Computed values

| formula | system | theory | remark | r(In–O_leaving) [angstrom] | imaginary frequency magnitude [1/cm] | bond-forming In–O distance [angstrom] | attack angle relative to the bond to the leaving group [°] |
|---|---|---|---|---|---|---|---|
| second transition state for In–O bond cleavage in the In2O3 cluster model In(OH)F(H2O)-OIn(OH)2(H2O) by HF and H3O⁺ in aqueous solution | 3 further explicit waters, etchant at 1 mol/L, its parts already together, a path on which the metal first binds the new group; at this point: In-O forms and In-O breaks | B3LYP-D4/C-PCM | a structure keeps a stray imaginary mode | 2.883 | 77 | 2.296 | 57 |